Relaxed structures from a DFT study of the reaction Rh(acac)(cod)* + O* → Rh(cyclo[CH2CH2CHCHCH2CHCHCH])(acac)* + OH* on Rh(211) precovered with 7.9 O per nm²

They can include metastable forms and reference structures, such as a clean host or a free molecule. Learned potentials proposed many of the starting structures, and made any amorphous part.

A slab (O14Rh120), relaxed in rev-vdW-DF2 with the first 60 atoms held:
134
Lattice="13.4753 0 0 -2.6951 13.2031 0 0 0 30" pbc="T T F"
Rh 6.738 0 6
Rh -0.27 1.32 6
Rh 6.199 2.641 6
Rh -0.808 3.961 6
Rh 5.66 5.281 6
Rh -1.347 6.601 6
Rh 5.121 7.922 6
Rh -1.887 9.242 6
Rh 4.582 10.562 6
Rh -2.426 11.883 6
Rh 2.156 0.44 6.778
Rh 8.624 1.76 6.778
Rh 1.617 3.081 6.778
Rh 8.085 4.401 6.778
Rh 1.078 5.721 6.778
Rh 7.546 7.042 6.778
Rh 0.539 8.362 6.778
Rh 7.007 9.682 6.778
Rh 0 11.002 6.778
Rh 6.468 12.323 6.778
Rh 11.05 0.88 7.556
Rh 4.043 2.2 7.556
Rh 10.511 3.521 7.556
Rh 3.504 4.841 7.556
Rh 9.972 6.161 7.556
Rh 2.965 7.482 7.556
Rh 9.433 8.802 7.556
Rh 2.426 10.122 7.556
Rh 8.894 11.443 7.556
Rh 1.887 12.763 7.556
Rh 0 0 8.334
Rh 6.468 1.32 8.334
Rh -0.539 2.641 8.334
Rh 5.929 3.961 8.334
Rh -1.078 5.281 8.334
Rh 5.39 6.601 8.334
Rh -1.617 7.922 8.334
Rh 4.851 9.242 8.334
Rh -2.156 10.562 8.334
Rh 4.312 11.883 8.334
Rh 8.894 0.44 9.112
Rh 1.887 1.76 9.112
Rh 8.355 3.081 9.112
Rh 1.347 4.401 9.112
Rh 7.816 5.721 9.112
Rh 0.808 7.042 9.112
Rh 7.277 8.362 9.112
Rh 0.27 9.682 9.112
Rh 6.738 11.002 9.112
Rh -0.269 12.323 9.112
Rh 4.312 0.88 9.89
Rh 10.78 2.2 9.89
Rh 3.773 3.521 9.89
Rh 10.241 4.841 9.89
Rh 3.234 6.161 9.89
Rh 9.702 7.482 9.89
Rh 2.695 8.802 9.89
Rh 9.163 10.122 9.89
Rh 2.156 11.443 9.89
Rh 8.624 12.763 9.89
Rh 13.195 1.287 10.638
Rh 6.181 2.657 10.647
Rh 12.657 3.944 10.613
Rh 5.106 7.934 10.633
Rh 11.589 9.224 10.646
Rh 6.727 0.003 10.65
Rh 5.626 5.304 10.679
Rh 12.119 6.572 10.669
Rh 4.569 10.587 10.65
Rh 11.047 11.852 10.685
Rh 2.154 0.414 11.385
Rh 8.596 1.78 11.417
Rh 1.588 3.049 11.39
Rh 8.063 4.419 11.382
Rh 1.046 5.703 11.414
Rh 0.539 8.356 11.386
Rh 7.002 9.697 11.379
Rh 6.452 12.332 11.45
Rh 7.504 7.041 11.458
Rh -0.015 10.987 11.498
Rh 11.043 0.884 12.161
Rh 4.031 2.183 12.175
Rh 10.475 3.534 12.182
Rh 3.49 4.797 12.166
Rh 9.947 6.181 12.167
Rh 2.954 7.484 12.168
Rh 9.429 8.813 12.188
Rh 2.433 10.117 12.174
Rh 8.893 11.462 12.17
Rh 1.866 12.785 12.181
Rh 12.926 2.564 12.902
Rh 6.443 1.341 12.982
Rh -1.049 5.158 13.04
Rh -1.579 7.812 12.992
Rh 4.828 9.32 12.955
Rh 4.334 11.962 13.037
Rh 5.872 3.993 13.051
Rh 5.355 6.689 13.094
Rh -2.12 10.454 13.082
Rh 10.734 13.15 13.076
Rh 1.832 1.738 13.728
Rh 8.325 3.166 13.738
Rh 1.384 4.3 13.703
Rh 7.286 8.431 13.743
Rh 8.839 0.588 13.752
Rh 0.871 6.891 13.778
Rh 0.332 9.608 13.813
Rh 7.746 5.833 13.86
Rh 6.718 11.127 13.881
Rh -0.28 12.261 13.868
Rh 3.714 3.49 14.522
Rh 3.186 5.957 14.45
Rh 4.356 0.91 14.583
Rh 10.914 2.446 14.592
Rh 10.242 5.048 14.587
Rh 9.789 7.764 14.633
Rh 2.906 8.579 14.643
O 5.896 9.495 14.613
Rh 9.134 10.341 14.606
Rh 2.265 11.446 14.59
Rh 8.582 12.94 14.56
O 1.009 0.251 14.713
O 6.956 4.177 14.7
O -0.479 7.938 14.652
O 11.932 4.128 14.799
O 4.433 7.335 14.921
O 10.799 9.459 14.862
O 4.06 11.939 14.948
O 9.925 0.987 15.369
O 8.955 6.202 15.422
O 1.6 9.758 15.396
O 7.845 11.38 15.546
O 0.892 12.543 15.499
O 4.339 2.366 15.837
